| Formula | System | Method | Remark | A_iso(¹⁷⁷Hf) [MHz] | Dipolar ¹⁷⁷Hf hyperfine coupling constant T (A∥ = a_iso + 2T) [MHz] |
|---|---|---|---|---|---|
| monoclinic hafnium(IV) oxide | Feᵢ, charge -1, spin 1/2, about C1 symmetry, nucleus: Hf with 7 O at 2.04 to 2.25 Å, 4.43 Å from the atom with the most spin | DD-PBE0 on HSE06 geometries | hardly checked against measurements for such a metal; the orbital term is left out, and may be large; the isotropic part lacks core polarization | 10.7 | 0.87 |